When a Ba-for-K substitution (Ba_K) in rhombohedral KCa₂O₆I (R3) (1/4 substitution) is calculated with DFT (r2SCAN), the lattice parameter a is 5.825 Å, the cell length c is 15.51 Å, the mean dopant–neighbour distance over the 3 closest atoms is 2.512 Å and the per-atom volume change ΔV/V_0 is 1.898 %.

We ran DD-RSH-CAM on a Ge-for-P substitution (Ge_P) (site 1 of 4) in orthorhombic silicon diphosphide (Pnma) (1/32 substitution) and found that its theoretical HOMO-LUMO gap is 0.872 eV, its net spin magnetisation per cell is 1 Bohr magnetons and its largest local spin magnetic moment μ_spin is 0.243 Bohr magnetons.

We ran MACE-MPA-0 (machine-learned potential) on neutral Si on the Au site (Si_Au) (8-fold site) in monoclinic BaAu₃Si (C2/m) (30-atom cell, chemical potentials of the pure elements) and found that its E_form is 1.21 eV.

We ran MACE-MPA-0 (machine-learned potential) on rhombohedral SrCaNiZn (R3m) (remark: without LO-TO splitting) and found that its highest Γ-point phonon frequency is 191 cm^-1.

When monoclinic Sc₂Al₄As₅Se (C2) is calculated with hybrid DFT (HSE06), the N(E) within ~0.4 eV of E_F is 0.129 states/eV per atom and the Sc₆As₅Se–Al₆As₅Se mixing energy (C2/m endmembers as reference) is 73.44 meV per atom.

When the (001) surface of tetragonal YScAs (P4/nmm) (thickness t = 15.5 Å) is calculated with hybrid DFT (HSE06) (remark: doubtful: it includes the strain energy of another functional's geometry), the specific surface energy is 1.03 J/m2.

When the (010) surface of orthorhombic Co₂PtNi₃ (Amm2) (thickness t = 3.9 Å) is calculated with PBEsol+DMFT, the max. long-lived d moment (PM state) is 1.858 Bohr magnetons and the largest instantaneous d-shell magnetic moment is 1.970 Bohr magnetons.

We ran AM05 on a Mn-for-Ag substitution (Mn_Ag) in tetragonal AgAlSiSe₄ (I4̄) (1/5 substitution) and found that its net spin magnetisation per cell is 4.074 Bohr magnetons and its largest local spin magnetic moment μ_spin is 3.767 Bohr magnetons.

When the (110) surface of tetragonal AgCu₃ (P4/mmm) (thickness t = 5.7 Å) is calculated with HSE03 (remark: doubtful), the N(E) within ~0.2 eV of E_F is 0.343 states/eV per atom.

We ran HSEsol on a (101)-oriented slab of Hf₃Zn₂In (~12 Å thick ({301} of the parent tetragonal lattice), outermost Zn replaced by Cu) and found that its N(E) within ~0.2 eV of E_F is 0.740 states/eV per atom.

When the (100) surface of orthorhombic Ba₂MgP₂ (Cmc2₁) (thickness t = 8.9 Å) is calculated with WC, the ionization energy is 2.68 eV.

We ran DFT (r2SCAN) on a Li-for-Ni substitution (Li_Ni) in hexagonal Cs₂Ni₃S₄ (P6₃/mmc) (1/12 substitution) (remark: doubtful: the moment doesn't fit the electron count, so bands are partly filled on this k-mesh) and found that its net spin magnetisation per cell is 0.871 Bohr magnetons and its largest local spin magnetic moment μ_spin is 0.255 Bohr magnetons.

When the (110) surface of Pb4SnSeTe4 (I4mm) (9.5 Å film) is calculated with hybrid DFT (HSE06), the theoretical direct gap E_g,dir is 1.016 eV.

When the (112̄0) surface of rhombohedral RhNiCu₂ (R3̄m) (thickness t = 7.7 Å) is calculated with DFT (r2SCAN), the mean nearest-neighbour distance is 2.433 Å, the geometric slab thickness excluding atomic radii is 6.475 Å and the minimum distance between any two atoms is 2.317 Å.

We ran r²SCAN+SOC on a neutral vacant Ca site (Va_Ca) (6-fold site) in tetragonal Ca₃Pd₂ (P4/mbm) (supercell of 30 atoms, under calcium-rich conditions) (remark: doubtful: it includes the strain energy of another functional's geometry) and found that its E_form is 2.56 eV.

We ran DFT-PBEsol on tetragonal Fe₂CoNi₄ (I4/mmm) and found that its heat of formation is 0.00 eV atom⁻¹.

When monoclinic RhBi₂ is calculated with DFT (r2SCAN), the heat of formation is -0.22 eV atom⁻¹.

We ran DFT-PBEsol on Re substituting for Si (site 1 of 2) in alpha-Si3N4 (P31c) (1 in 12) and found that its ΔE_sub is 5.79 eV.

When the (100) surface of tetragonal Sr₂As (I4/mmm) (thickness t = 4.8 Å) is calculated with DFT-PBEsol, the specific surface energy is 0.34 J/m2.

When a (111)-oriented slab of TiRh₃ (slab thickness of about 13 Å) is calculated with hybrid DFT (HSE06), the theoretical E_gap is 0.00 eV.

We ran DFT (r2SCAN) on a neutral Cu vacancy (8-fold site) in Zr2PdNiCu2Ga2 (P-4m2) (32-atom cell) and found that its N(E) within ~0.4 eV of E_F is 0.434 states/eV per atom.

We ran r²SCAN-L on orthorhombic RuNiAl₁₂ (Amm2) and found that its N(E) within ~0.4 eV of E_F is 0.396 states/eV per atom.

We ran SOGGA on MnFe3Co2 (Cmmm) and found that its N(E) within ~0.2 eV of E_F is 0.818 states/eV per atom, its degree of spin polarisation around E_F is 30.58 % and its largest local spin magnetic moment μ_spin is 2.687 Bohr magnetons.

We ran DFT (r2SCAN) on a neutral vacant As site (Va_As) (site 1 of 7) in monoclinic ordered AlAs₀.₈₇₅Sb₀.₁₂₅ (Cm) (48-atom cell, chemical potentials of the pure elements) (remark: doubtful) and found that its E_form is 4.36 eV.